HISS run on missing oxygen atom in amorphous In-Ga-Zn oxide with In, Ga and Zn in the atomic ratio 1:1:2, mean over sites (remark: a learned potential made the glass; not checked against measurements; some of its traps are shallow in r2SCAN, and may ionise in a larger cell) finished: transition level (+2/0) below Ec = 0.35 eV, thermodynamic transition level ε(+2/0) measured downwards from the CBM, after any downhill hop in each charge state = 0.25 eV, depth of the +2/0 charge-transition level below the conduction-band minimum, same site for both charge states = 0.43 eV